{"compound": "HN(CH3)2 adsorbed on Si-terminated IrSi(011) (axes b < a < c)", "method": "rev-vdW-DF2", "nearest-neighbour N_ads–Si_surf distance [Å]": 1.97, "C-N bond length of the adsorbed species [Å]": 1.49}
{"compound": "GaAs (110) surface, otherwise clean", "system": "reaction PH2* → PH* + H* (decomposition of an adsorbed fragment; the group's H moves to a surface As atom that is three or more bonds from its site, and its P atom bonds to a surface Ga atom that is two bonds from its site) at two bonded surface atoms (Ga-PH2 and As-H), slab model with a 1.35 nm² lateral cell", "method": "rev-vdW-DF2//r2SCAN+rVV10", "remark": "r2SCAN+rVV10 missed its lab check on barriers", "forward activation energy [eV]": 1.64, "reverse activation energy [eV]": 0.38}
{"compound": "monoclinic ZrO2", "space_group": "P21/c", "system": "interstitial C, charge -1, spin 1/2, about C1 symmetry, nucleus: Zr with 7 O at 2.13 to 2.33 Å and 1 C at 2.19 Å, 2.19 Å from the atom with the most spin", "method": "r2SCAN on HSE06 geometries", "remark": "this charge is never the stable one; the isotropic part is numerically unsure by about 3 MHz; the isotropic part lacks core polarization; in a test radical the isotropic part was over 25% off the all-electron value", "⁹¹Zr Fermi contact term A_iso [MHz]": -7.87}
{"compound": "surface step CH3CH* + O* → CH3C* + OH* on the (10-11) face of ruthenium", "method": "harmonic transition-state theory on RPBE//rev-vdW-DF2", "log10 k_fwd (s⁻¹ per site, unit coverages) at 200 °C": 3.4, "log10 k_fwd (s⁻¹ per site, unit coverages) at 300 °C": 5.3, "log10 k_fwd (s⁻¹ per site, unit coverages) at 400 °C": 6.6, "log10 of the reverse rate coefficient in s⁻¹ per surface site at 300 °C, for unit coverages of the reacting species": 3.3}
{"compound": "2-dimethylaminoethanol adsorbed on hydroxylated α-Al2O3(0001), with 15.3 bridging OH per nm²", "system": "molecularly adsorbed at 0.73 per nm²", "method": "r2SCAN+rVV10", "sum of the net atomic Bader charges over the adsorbate [e]": -0.01, "change in vacuum level on adsorption [eV]": -0.07}
{"compound": "gas-phase electron–CClI collision process yielding the CI⁺ fragment ion, a neutral Cl atom and 2 free electrons", "method": "r2SCAN-D4//ωB97X-D3(BJ)", "0 K thermochemical limit for the reaction [eV]": 12.16}
{"compound": "non-crystalline In–Ga–Zn oxide with [In]:[Ga]:[Zn] = 3:2:1", "system": "O atom (bonded to 2 In, 1 Ga and 1 Zn; 2.84 Å from the defect) at an O vacancy (charge +2; the missing O was bonded to 2 In and 1 Zn; nearest metals In at 2.3 Å, In at 2.6 Å, Zn at 2.8 Å, Ga at 2.9 Å and Ga at 3.4 Å)", "method": "HSE06 on r2SCAN geometries", "remark": "such values missed their lab check; a learned potential made the glass", "¹⁷O quadrupole coupling constant (C_Q) [MHz]": -2.54}
{"compound": "non-crystalline In–Ga–Zn oxide with [In]:[Ga]:[Zn] = 4:2:3", "system": "O atom (bonded to 3 In and 1 Zn; 3.27 Å from the defect) at an O vacancy (charge +2; the missing O was bonded to 4 In; nearest metals In at 2.3 Å, In at 2.3 Å, In at 2.6 Å, In at 2.6 Å and In at 3.3 Å)", "method": "LAK on r2SCAN geometries", "remark": "such values missed their lab check; a learned potential made the glass", "¹⁷O quadrupole coupling constant (C_Q) [MHz]": -2.64}
{"compound": "gas-phase dissociative ionization e⁻ + Sn(dmamp) → Sn⁺ + dmamp + 2 e⁻", "system": "dmamp: 1-dimethylamino-2-methyl-2-propoxo", "method": "PBE0-D3(BJ)//ωB97X-D3(BJ)", "remark": "not checked against measurements", "0 K thermochemical limit for the reaction [eV]": 10.74}
{"compound": "wurtzite GaN with In on 25% of the cation sites", "system": "stress-free, one quasi-random Ga36In12N48 cell", "method": "r2SCAN+rVV10", "calculated density [g/cm^3]": 6.441, "effective IR-active phonon frequency for E ⊥ c [1/cm]": 527, "effective polar phonon frequency parallel to c [1/cm]": 502}
{"compound": "second transition state for Si–O bond breaking in SiO2 wet etching by aqueous H3PO4 with H3O⁺ (cluster model Si(OH)3-OSiH3)", "system": "3 further explicit waters, etchant at 1 mol/L, its parts already together, associative path; at this point: H transfer", "method": "ωB97M-V/SMD//B3LYP-D4", "WBI(Si–O_leaving)": 0.49, "partial charge on the central Si from IAO population analysis [e]": 1.89, "charge of the departing O atom in the intrinsic atomic orbital basis [e]": -0.92}
{"compound": "polar orthorhombic (Pca21) Hf0.5Zr0.5O2 with La on 6.25% of the cation sites and compensating vacancies on 1.56% of the O sites", "system": "(001) film at +1% biaxial strain, one quasi-random Hf15Zr15La2O63 cell", "method": "r2SCAN+rVV10", "remark": "not checked against measurements", "mean static dielectric constant at fixed strain": 24.9, "static dielectric constant perpendicular to the film plane at constant strain": 26.3, "orientationally averaged ε_∞": 4.85, "ε_aa(0) at fixed strain, a being the long axis": 21.8, "constant-strain static dielectric constant, b-axis component": 26.6, "static dielectric constant parallel to the polarization axis c at constant strain": 26.3}
{"compound": "interstitial chlorine in low-density amorphous InGaZnO4 (4.75 g/cm³)", "system": "where the charge -1 state is a chloride ion with Cl bound to one In at 2.47 Å and one Zn at 2.80 Å, Fermi energy at the conduction band edge, relative to half a Cl2 molecule", "method": "DD-PBE0", "remark": "a learned potential made the glass; not checked against measurements; one site in one model", "defect formation energy, q = -1 [eV]": -2.59}
{"compound": "clean TiN(100)", "system": "ordered monolayer of the phosphonic acid C10H6F17O3P (R-PO(OH)2 → RPO3* + H2, R = 1H,1H,2H,2H-perfluorodecyl), 3.74 molecules/nm², 2 per cell", "method": "r2SCAN+rVV10 on rev-vdW-DF2 geometries", "remark": "not checked against measurements", "energy change per molecule on reaction of the gas with the uncoated surface (negative if energy is released) [eV]": -4.22, "substrate work function before coating [eV]": 2.78}
{"compound": "F_O in amorphous In-Ga-Zn-O (In:Ga:Zn = 3:1:2)", "system": "on a threefold O site with In neighbors at 2.03, 2.05 and 2.08 Å in the pristine host, Fermi energy at the conduction band edge, with respect to ½F2 and ½O2", "method": "HSE06 (relaxed in HSE06)", "remark": "a learned potential made the glass; not checked against measurements; one site in one model", "defect formation energy, q = +1 [eV]": -0.80, "defect formation energy, q = -1 [eV]": 0.86}
{"compound": "zinc blende Al0.83Sc0.17N with Gd on 8.33% of the cation sites", "system": "stress-free, one quasi-random Al36Sc8Gd4N48 cell", "method": "LDA", "remark": "not checked against measurements", "energy above the wurtzite phase [meV per formula unit]": 82.2}
{"compound": "zirconium trialuminide", "space_group": "I4/mmm", "system": "site-exchange disorder, D0_23 structure, long-range order parameter S = 0.49 (1 = ordered, 0 = random)", "method": "PBEsol", "remark": "a cell changed shape, which a film might not allow", "minimum Zr–Zr nearest-neighbor distance [Å]": 2.84, "shortest Zr–Al distance [Å]": 2.68, "minimum Al–Al nearest-neighbor distance [Å]": 2.58}
{"compound": "Ta on the Mo site at the (112)[1-10] symmetric tilt grain boundary in C11b MoSi2", "system": "solute at the most compressed Mo site of the GB, 1 atom per 0.82 nm²", "method": "r2SCAN", "remark": "not checked against measurements", "bulk-to-segregation-site energy difference for the solute, substitutional in bulk MoSi2 as reference (negative = exothermic segregation) [eV]": -0.02}
{"compound": "cadmium monosulfide", "space_group": "P63mc", "system": "inversion boundary (IDB* model) with (10-10) boundary plane", "method": "HSE06 on r2SCAN geometries", "remark": "not checked against measurements", "fault energy per unit area [mJ/m²]": 94.3}
{"compound": "non-crystalline In-Ga oxide of metal composition In:Ga = 1:5", "system": "O atom (bonded to 3 Ga; 3.80 Å from the defect) at interstitial H (charge -1; as a hydroxyl; nearest metals Ga at 2.5 Å, Ga at 2.5 Å, Ga at 2.7 Å, Ga at 3.0 Å and Ga at 3.1 Å)", "method": "r2SCAN", "remark": "such values missed their lab check; a learned potential made the glass; metals trap two of the electrons, and in HSE06 such forms are almost never as stable as charge +1; includes a lasting rearrangement of the glass", "¹⁷O quadrupole coupling constant (C_Q) [MHz]": 4.02, "EFG asymmetry parameter η": 0.35}
{"compound": "B2 nickel monoaluminide", "system": "substitutional silver impurity at the nickel site (Ag(Ni))", "method": "r2SCAN", "remark": "not checked against measurements", "V_rel [Å3]": 8.3, "strain derivative of the formation energy under tensile biaxial strain in the (001) plane [meV/%]": -66, "strain coefficient of the formation energy for uniaxial stress along [100], tension positive [meV/%]": -20}
{"compound": "surface reaction CCHCHCHO_ads → CCHCHCO_ads + H_ads on single-crystal W(110)", "method": "harmonic transition-state theory on RPBE//rev-vdW-DF2", "lg(k_fwd/s⁻¹) at 200 °C": 10.4, "lg(k_fwd/s⁻¹) at 300 °C": 10.8, "lg(k_fwd/s⁻¹) at 400 °C": 11.2, "log10 of the reverse rate coefficient in s⁻¹ per surface site at 300 °C, for unit coverages of the reacting species": 4.2}
{"compound": "amorphous SiO2 with 4.1 OH per nm²", "system": "reaction O-H* + Mo(cht)(CO)3 → O-Mo(CO)3(cht·H)* (Mo(cht)(CO)3 = tricarbonyl(cycloheptatriene)molybdenum) at a full inhibitor layer of (dimethylamino)trimethylsilane (bound by SiMe3(NMe2) + H* → SiC3H9* + C2H7N; 2.8 per nm²), 1.45 nm² cell, gas at 10 Pa", "method": "transition-state theory on rev-vdW-DF2//r2SCAN+rVV10", "remark": "not checked against measurements; an upper limit; from a constrained structure, not a true saddle; one patch of a glass that a learned potential made; the slab has a lower form; the true top may be higher; with estimated vibrations", "E_a(from adsorbed state, 250 °C) in the Arrhenius rate law [eV]": 2.22, "log10 of the rate constant from the adsorbed state in s⁻¹ at 250 °C": -8.8, "log10 of the reactive sticking coefficient at 250 °C": -22.7}
{"compound": "aqueous cleavage of the Ge-H bond of GeH(GeH3)2-H (a cluster model of germanium) by water (helped by ethylenediamine)", "system": "1 M etchant, 3 more waters treated explicitly, associative channel", "method": "LC-ωPBE-D3(BJ)/SMD//B3LYP-D4", "remark": "this method missed its lab check; the change with temperature is unreliable; rough, as its top isn't a saddle; ωB97M-V's barriers for Ge and SiGe are far above those from measured etch rates", "decadic logarithm of the Eyring–Polanyi rate per bond in s⁻¹ at 80 °C with etchant at 1 mol dm⁻³": -10.8}